Computed values

1. amine-functionalized monoclinic HfO2(001) bearing 3.8 bridging NH2 and 3.8 bridging OH groups per square nanometer, reaction C4H9S* → C4H8 + S* + H* at a full inhibitor layer of butanethiol (bound by BuSH + NH2* → C4H9S* + NH3; 3.8 per nm²), slab cell with a surface area of 1.06 nm²: rev-vdW-DF2//r²SCAN+rVV10 (remark: r2SCAN+rVV10 missed its lab check on layers' densities and losses; a higher saddle may lie on the way; other bonds change too; the slab has a lower form) activation energy E_a 2.85 eV